Simulation summary

Compound  System  Method  Remark  Result
bare W(110)  HfCl4 adsorbed on a full inhibitor layer of phenylphosphonic acid (bound by PhPO3H2 → PC6H6O3* + ½ H2; 2.0 per nm²), 1.48 nm² cell  transition-state theory on rev-vdW-DF2//r²SCAN+rVV10  not checked against measurements; with estimated vibrations  Arrhenius activation energy for molecular desorption (250 °C) 1.08 eV; log10 of the rate coefficient for molecular desorption in s⁻¹ at 150 °C 5.4; log10 of the rate coefficient for molecular desorption in s⁻¹ at 250 °C 7.9; log10 of the rate coefficient for molecular desorption in s⁻¹ at 350 °C 9.5
clean copper (111) surface  HfCl4 adsorbed on a full inhibitor layer of octylphosphonic acid (bound by OctPO3H2 → PC8H18O3* + ½ H2; 5.4 per nm²), less one molecule per cell,, 1.48 nm² slab cell, gas phase at 10 Pa  transition-state theory on rev-vdW-DF2//r²SCAN+rVV10  not checked against measurements; the reference layer relaxed to a lower form; with estimated vibrations  log10 θ_mol,eq (fractional, non-reactive) at 250 °C -10.6
amorphous Al2O3 with 7.2 F per nm²  tetrakis(dimethylamido)hafnium adsorbed on a full inhibitor layer of (dimethylamino)trimethylsilane (bound by SiMe3(NMe2) → SiMe3(NMe2)*; 0.9 per nm²), 1.11 nm² cell  rev-vdW-DF2//r²SCAN+rVV10  not checked against measurements; crowded by its periodic images; includes a rearrangement of the surface; one patch of a glass that a learned potential made; the slab has a lower form  molecular E_ads, negative for exothermic adsorption -0.84 eV
clean ruthenium (0001) surface  reaction Ru(acac)3 → C15H20O6Ru* + H* (by C-H scission; Ru(acac)3 = tris(acetylacetonato)ruthenium) at a full inhibitor layer of (dimethylamino)trimethylsilane (bound by SiMe3(NMe2) → SiC5H14N* + ½ H2; 1.9 per nm²), surface cell area 1.57 nm²  rev-vdW-DF2//r²SCAN+rVV10  not checked against measurements; an unconfirmed saddle; the inhibitors move aside, over an unknown barrier  ETS − E(separated reactants) 0.28 eV; reaction barrier from the adsorbed state 1.13 eV; transition-state energy difference between the inhibited and uninhibited surfaces (inhibited − uninhibited, each at its best site) 3.17 eV
methylated a-SiO2 representing SiOCH, with surface densities of 2.8 nm⁻² for Si-CH3 and 1.4 nm⁻² for OH  TiI4 adsorbed on a full inhibitor layer of (dimethylamino)trimethylsilane (bound by SiMe3(NMe2) + H* → SiC3H9* + C2H7N; 0.7 per nm²), 1.45 nm² slab cell, gas phase at 10 Pa  transition-state theory on r²SCAN+rVV10  not checked against measurements; one patch of a glass that a learned potential made; the slab may have a lower form; with estimated vibrations  log10 θ_mol,eq (fractional, non-reactive) at 400 °C -10.0
amorphous HfO2 with 6.7 OH per nm²  reaction O-H* + HfCpCl3 → O-HfCl3* + CpH (HfCpCl3 = trichloro(cyclopentadienyl)hafnium) at a full inhibitor layer of (dimethylamino)trimethylsilane (bound by SiMe3(NMe2) + H* → SiC3H9* + C2H7N; 2.5 per nm²), 1.19 nm² cell, gas at 10 Pa  transition-state theory on HSE06-D3(BJ)//r²SCAN+rVV10  not checked against measurements; one patch of a glass that a learned potential made; with estimated vibrations  log10(k/s⁻¹) from the adsorbed state at 250 °C -5.5
bare β-Mo2N(001)  reaction MoO2Cl2 → MoO2Cl* + Cl*, surface cell area 1.44 nm²  r²SCAN+rVV10  this method missed its lab check on barriers; its electronic state is in doubt; r2SCAN+rVV10's magnetism here may be an artefact; the slab has a lower form  reaction barrier from the adsorbed state 0.38 eV; ETS − E(separated reactants) -5.41 eV
bare TiN(100) slab  reaction Mo(CO)6 → Mo(CO)5* + CO* at a full inhibitor layer of bis(dimethylamino)dimethylsilane (bound by SiMe2(NMe2)2 → SiC4H12N* + C2H6N*; 1.1 per nm²), surface cell area 1.78 nm²  r²SCAN+rVV10  not checked against measurements  reaction energy from the separated reactants to the adsorbed products -0.40 eV